Calculated properties

Within r2SCAN meta-GGA, the Y-Cr-Co compound Y2Cr2Co15 (space group R-3m) is found to have a volume of 12.7 Å³ per atom. Within r2SCAN meta-GGA, Sr2NiSn2 (space group C2/m) is found to have a Fermi-level density of states g(E_F) in the presence of SOC of 0.63 per eV per atom.